Compound & System & Method & Remark & Result \\
\hline
amorphous Al$_2$O$_3$ with 7.2 OH/nm² & reaction [C6H6N]* + Ru(tmm)(CO)3 → [C6H6N]Ru(tmm)(CO)2* + CO (Ru(tmm)(CO)3 = tricarbonyl(trimethylenemethane)ruthenium) at a full inhibitor layer of aniline (bound by aniline + OH* → C6H6N* + H2O; 4.5 per nm²), less one molecule per cell,, 1.11 nm² supercell, gas pressure 10 Pa & transition-state theory on HSE06-D3(BJ)//r²SCAN+rVV10 & not checked against measurements; an unconfirmed saddle; one patch of a glass that a learned potential made; the slab has a lower form; with estimated vibrations & Arrhenius activation energy for reaction from the adsorbed state (250 °C) 1.72 eV; log k (base 10, k in s⁻¹) for the surface reaction from the adsorbed state at 250 °C -4.6; base-10 logarithm of the reverse rate coefficient in s⁻¹ at 250 °C 9.3; log10 of the reaction probability at 250 °C -18.1 \\
amorphous SiO$_2$ with 4.1 OH/nm² & reaction Mo(cht)(CO)3 → Mo(cht)(CO)2* + CO (Mo(cht)(CO)3 = tricarbonyl(cycloheptatriene)molybdenum) at a full inhibitor layer of bis(dimethylamino)dimethylsilane (bound by SiMe2(NMe2)2 + H* → SiC4H12N* + C2H7N; 2.1 per nm²), less one molecule per cell,, 1.45 nm² supercell, gas pressure 10 Pa & transition-state theory on HSE06-D3(BJ)//r²SCAN+rVV10 & not checked against measurements; a lower path may exist; an unconfirmed saddle; one patch of a glass that a learned potential made; the reference layer relaxed to a lower form; the slab has a lower form; with estimated vibrations & Arrhenius activation energy for reaction from the adsorbed state (250 °C) 1.76 eV; log k (base 10, k in s⁻¹) for the surface reaction from the adsorbed state at 250 °C -4.1; base-10 logarithm of the reverse rate coefficient in s⁻¹ at 250 °C 9.5; log10 of the reaction probability at 250 °C -15.8 \\
amorphous HfO$_2$ with 6.7 OH/nm² & reaction O-H* + SiMe2(tBu)(NMe2) → O-SiMe2(tBu)* + HNMe2 (SiMe2(tBu)(NMe2) = (tert-butyl)(dimethylamino)dimethylsilane), 1.19 nm² supercell, gas pressure 10 Pa & transition-state theory on rev-vdW-DF2//r²SCAN+rVV10 & this method missed its lab check on sticking probabilities; one patch of a glass that a learned potential made & Arrhenius activation energy for reaction from the adsorbed state (250 °C) 1.33 eV; log k (base 10, k in s⁻¹) for the surface reaction from the adsorbed state at 250 °C -1.7; base-10 logarithm of the reverse rate coefficient in s⁻¹ at 250 °C -3.9; log10 of the reaction probability at 250 °C -12.7 \\
amorphous Si$_3$N$_4$ with 4.3 NH$_2$ and 4.3 NH per 100 Å² of surface & reaction [CHO2]* + HfCl4 → Cl* + [CHO2]HfCl3 at a full inhibitor layer of HCOOH (bound by HCOOH + NH2* → CHO2* + NH3; 4.3 per nm²), less one molecule per cell,, 1.16 nm² supercell, gas pressure 10 Pa & transition-state theory on HSE06-D3(BJ)//r²SCAN+rVV10 & not checked against measurements; an unconfirmed saddle; its edge-sharing tetrahedra may be unusually reactive; one patch of a glass that a learned potential made; the slab has a lower form; with estimated vibrations & Arrhenius activation energy for reaction from the adsorbed state (250 °C) 1.28 eV; log k (base 10, k in s⁻¹) for the surface reaction from the adsorbed state at 250 °C 0.8; base-10 logarithm of the reverse rate coefficient in s⁻¹ at 250 °C 6.0; log10 of the reaction probability at 250 °C -2.1 \\
clean TiN(100) & reaction [C4H7O]* + Ru(EtCp)(dmpd) → dmpd* + [C4H7O]Ru(EtCp)* (Ru(EtCp)(dmpd) = (2,4-dimethylpentadienyl)(ethylcyclopentadienyl)ruthenium) at a full inhibitor layer of butanal (bound by butanal → C4H7O* + ½ H2; 5.6 per nm²), 1.78 nm² supercell, gas pressure 10 Pa & transition-state theory on rev-vdW-DF2//r²SCAN+rVV10 & not checked against measurements; from a constrained structure, not a true saddle; with estimated vibrations & Arrhenius activation energy for reaction from the adsorbed state (250 °C) 6.42 eV; log k (base 10, k in s⁻¹) for the surface reaction from the adsorbed state at 250 °C -48.3; log10 of the reaction probability at 250 °C -63.4 \\
bare ruthenium(0001) & reaction SiMe3(NEt2) → C7H18NSi* + H* (by C-H scission; SiMe3(NEt2) = (diethylamino)trimethylsilane), 1.01 nm² supercell, gas pressure 10 Pa & transition-state theory on r²SCAN+rVV10 & this method missed its lab check on sticking probabilities & Arrhenius activation energy for reaction from the adsorbed state (250 °C) 0.23 eV; log10 of the prefactor of the reaction from the adsorbed state in s⁻¹ at 250 °C 11.9; log k (base 10, k in s⁻¹) for the surface reaction from the adsorbed state at 250 °C 9.7; base-10 logarithm of the reverse rate coefficient in s⁻¹ at 250 °C 2.7; log10 of the reaction probability at 250 °C 0.0 \\
amorphous WO3 with 4.1 OH per nm² (a model of tungsten's native oxide) & reaction O-H* + Ru(dmbd)(CO)3 → O-Ru(CO)3(dmbd·H)* (Ru(dmbd)(CO)3 = tricarbonyl(2,3-dimethylbutadiene)ruthenium), 1.46 nm² cell, gas at 10 Pa & transition-state theory on rev-vdW-DF2//r²SCAN+rVV10 & this method missed its lab check on sticking probabilities; a lower path may exist; one patch of a glass that a learned potential made & Arrhenius activation energy for reaction from the adsorbed state (250 °C) 0.64 eV; log k (base 10, k in s⁻¹) for the surface reaction from the adsorbed state at 250 °C 6.6; base-10 logarithm of the reverse rate coefficient in s⁻¹ at 250 °C 7.8; log10 of the gross forward rate per site in s⁻¹ at 250 °C, not corrected for the reverse reaction -1.8 \\
bare W(110) & reaction Mo(CO)6 → Mo(CO)5* + CO* at a full inhibitor layer of butylamine (bound by BuNH2 → C4H10N* + ½ H2; 6.1 per nm²), less one molecule per cell,, 1.48 nm² cell, gas at 10 Pa & transition-state theory on optB88-vdW//r²SCAN+rVV10 & not checked against measurements; from a constrained structure, not a true saddle; the inhibitors move aside, over an unknown barrier; the top may be a constrained point on the way into the layer; with estimated vibrations & Arrhenius activation energy for reaction from the adsorbed state (250 °C) 3.08 eV; log k (base 10, k in s⁻¹) for the surface reaction from the adsorbed state at 250 °C -19.3; base-10 logarithm of the reverse rate coefficient in s⁻¹ at 250 °C -16.1; log10 of the reaction probability at 250 °C -31.2 \\